The band of the symmetric Si-Cl stretch of Cl bonded to Si (mixed with the Si-Si stretch of SiH bonded to two Cl and Si; one mode per cell) at the reacting site after the step SiH2Cl2(g) → SiHCl2* + H* (at two bonded surface atoms (bare Si and bare Si)) on otherwise H-covered Si(110) (1.3 nm² cell) was studied in PBEsol (remark: not checked against measurements; the product may have lower forms), where its infrared intensity (per cell, field normal to the surface) equals 27 km/mol.
Within r²SCAN+rVV10, the band of the O-H stretch of hydrogen-bonded OH bonded to three Al (5 modes per cell) on hydroxylated α-Al2O3(1-102), with 4.1 terminal OH and 4.1 bridging OH per nm² (1.2 nm² cell) (remark: not checked against measurements) is found to have an infrared intensity (per cell, field normal to the surface) of 750 km/mol.
Within r²SCAN+rVV10, the band of the Si-O stretch of OH bonded to Si (mixed with the bend of OH bonded to Si; wag of SiH2 bonded to two O; the lower in wavenumber of 2 such; one mode per cell) at the reacting site after the step O-H* + O-SiH3* → (O)2SiH2* + H2 (earlier: SiH3(NiPr2) binds at O-H and loses NiPr2 as HNiPr2) on amorphous SiO2 with 4.1 OH per nm² (1.5 nm² cell) (remark: not checked against measurements; one small patch, and a learned potential made the glass; the product may have lower forms) is found to have an infrared intensity (per cell, field normal to the surface) of 83 km/mol.
Within PBEsol, the band of the rock of NH2 bonded to N (mixed with the bend of NH bonded to Mo and N; one mode per cell) at the reacting site after the step N-MoF5* + N2H4 → N-MoF4(NHNH2)* + HF (earlier: MoF6 binds at N-H and loses F as HF; one surface proton had also moved) on (0001)-oriented β-Si<sub>3</sub>N<sub>4</sub> with 6.0 NH<sub>2</sub> and 6.0 NH surface species per nm² (computational cell 1.5 nm² in area) (remark: not checked against measurements; the product may have lower forms) is found to have an infrared intensity (per cell, field normal to the surface) of 7.5 km/mol.
The band of the skeletal bend at N bonded to two C and Ge (mixed with the Ge-N stretch of N bonded to two C and Ge; skeletal bend at Ge bonded to three Ge and N; one mode per cell) at the reacting site after the step Ge-H* + SiMe3(NMe2) → Ge-NMe2* + SiHMe3 on Ge(100)-(2×1), with one H on each dimer atom (1.3 nm² cell) was studied in PBEsol (remark: not checked against measurements; the product may have lower forms; rough, from few k-points), where its infrared intensity (per cell, summed over both in-plane directions) equals 15 km/mol.
Within PBEsol, the band of the torsion of NH2 bonded to Ga (the 4th highest in wavenumber of 4 such; 2 modes per cell) on GaN(0001) with 0.75 ML NH<sub>2</sub> and 0.25 ML NH<sub>3</sub> on the top-layer Ga atoms (computational cell 1.0 nm² in area) (remark: not checked against measurements; the slab has an unscreened polarization field; less sure, as it couples to atoms that were held) is found to have an infrared intensity (per cell, field normal to the surface) of 0.0 km/mol.
The band of the antisymmetric Hf-O stretch of O bonded to three Hf (mixed with the skeletal bend at Hf bonded to seven O; one mode per cell) at the reacting site after the step HfCl4 → HfCl3* + Cl* on bare m-HfO<sub>2</sub>(-111) (computational cell 1.3 nm² in area) was studied in PBEsol (remark: not checked against measurements; the product may have lower forms; rough, from few k-points), where its infrared intensity (per cell, summed over both in-plane directions) equals 340 km/mol.
Within PBEsol, the band of the antisymmetric deformation of CH3 bonded to Si (6 modes per cell) at the reacting site after the step O-H* + SiMe3(NMe2) → O-SiMe3* + HNMe2 on hydroxylated MgO(111), with 13.1 bridging OH per nm² (0.9 nm² cell) (remark: not checked against measurements; the product may have lower forms; rough, from few k-points) is found to have an infrared intensity (per cell, summed over both in-plane directions) of 4.7 km/mol.